DFT results

Formula; Symmetry; Case; Functional; Remark; Result; expt.
cubic K2NbSnO6; Fm-3m, no. 225; point defect Ta_Nb, sublattice concentration 1/4; r²SCAN; -; "unit-cell edge length a 8.082 angstrom; mean dopant-site bond length (CN = 6) 1.981 angstrom; relative change in volume per atom -0.047 %"; -
monoclinic Ga4VO8; C2/m, no. 12; point defect Sn_Ga (4-fold site), sublattice concentration 1/8; HSE; -; "computed E_gap (HOMO-LUMO) 1.121 eV; net magnetic moment of the simulation cell (spin only) 3 Bohr magnetons; largest atomic spin magnetic moment 1.595 Bohr magnetons"; -
hexagonal Sr3Ca2Al5Sn; P-6m2, no. 187; point defect H_i[0], 33-atom supercell; GGA-PBEsol; -; density of states within about 0.4 eV of the Fermi energy 0.451 states/eV per atom; -
hexagonal BaPd6Ge4; P-6m2, no. 187; -; optB88-vdW; -; density of states within about 0.4 eV of the Fermi energy 0.445 states/eV per atom; -
trigonal Sr3TaTi2O9; P-3m1, no. 164; point defect Sr_Ti[0], 45-atom simulation cell, with respect to the elemental phases; HSE; doubtful: it includes the strain energy of another functional's geometry; defect formation enthalpy ΔH_f 3.14 eV; -
LaPt2Ge; Pnma; (100) surface, 11.4 Å film; optB88-vdW; doubtful: it includes the strain energy of another functional's geometry; surface formation energy 1.49 J m-2; -
BaIr2As2; I4/mmm; (100) surface, 4.0 Å film; r2SCAN+rVV10+SOC; doubtful: it includes the strain energy of another functional's geometry; surface formation energy 1.14 J m-2; -
tetragonal iron trigallide; P4_2/mnm, no. 136; point defect Hf_Ga (2-fold site), sublattice concentration 1/24; MS-PBEl; doubtful: it includes the strain energy of another functional's geometry; substitution energy E_sub 0.56 eV; -
In2Si2TeS5; -; sheet; r²SCAN; -; harmonic average of the effective mass of holes over crystal directions 0.565 mₑ; -
trigonal MgIn6Sn2; P-3m1, no. 164; (0001) facet, d_slab = 9.9 Å; DFT-LDA; doubtful; density of states within about 0.2 eV of the Fermi energy 0.607 states/eV per atom; -
monoclinic Ca2Pd2Bi; C2/c, no. 15; (010) facet, d_slab = 5.6 Å; GGA-PBEsol; doubtful; density of states within about 0.2 eV of the Fermi energy 0.416 states/eV per atom; -
monoclinic PtRu2NiGe4; Pm, no. 6; point defect Au_Ru (site 1 of 2), with 25% gold; r²SCAN; -; "unit-cell edge length a 5.479 angstrom; cell length b 3.542 angstrom; unit-cell edge length c 6.369 angstrom; mean dopant-site bond length (CN = 6) 2.666 angstrom; relative change in volume per atom 3.751 %"; -
triclinic CuV2F12; P-1, no. 2; two-dimensional crystal, 1L; DFT-LDA; -; largest atomic spin magnetic moment 0.660 Bohr magnetons; -
rhombohedral In3GaTeSe3; R3m, no. 160; point defect Si_Ga, sublattice concentration 1/4; optPBE-vdW; -; computed E_gap (HOMO-LUMO) 0.000 eV; -
Bi3InSb2Te9; -; two-dimensional crystal; DFT-LDA; doubtful; EA 4.79 eV; -
trigonal KNaCu2Te2; P-3m1, no. 164; (11-20) facet, d_slab = 11.0 Å; GGA-PBEsol; -; EA 2.88 eV; -
Y3Se2; R-3c; (10-11) surface, 5.7 Å film; r2SCAN+D3(BJ)-ATM; -; density of states within about 0.2 eV of the Fermi energy 0.859 states/eV per atom; -
tetragonal MoSi7C8; I-4m2, no. 119; point defect Sb_Si (site 1 of 2), sublattice concentration 1/14; GGA-PBEsol; -; "density of states within about 0.4 eV of the Fermi energy 0.255 states/eV per atom; net magnetic moment of the simulation cell (spin only) 0.000 Bohr magnetons; largest atomic spin magnetic moment 0.000 Bohr magnetons"; -
orthorhombic gallium(II) sulfide; Amm2, no. 38; -; DD-r2SCANH; -; computed energy band gap 2.68 eV; GaS (P63/mmc): band gap = 2.5 eV
BaYCuSe3; P21/m; -; mBEEF; -; cell volume per atom 27.5 Å³/atom; -
tetragonal BaIrRhB2; I-4m2, no. 119; -; GGA-PBEsol; -; density of states within about 0.4 eV of the Fermi energy 0.272 states/eV per atom; -
tetragonal Pt2Ni; I4_1/amd, no. 141; -; r²SCAN; -; ΔE_f -0.08 eV per atom; -
orthorhombic Sc2Pd5Al; Pbam, no. 55; point defect W_Sc, sublattice concentration 1/8; r2SCAN+SOC; -; density of states within about 0.4 eV of the Fermi energy 0.619 states/eV per atom; -
hexagonal CaAg3Ga2; P6/mmm, no. 191; point defect Al_Ga, sublattice concentration 1/12; HSE; -; density of states within about 0.4 eV of the Fermi energy 0.324 states/eV per atom; -